RbInMo2O8 (P-3m1)
functional: HISS
theoretical widest band gap in the vicinity of the Fermi level: 6.481 eV
theoretical energy of the lowest unoccupied state relative to the highest occupied state: 6.481 eV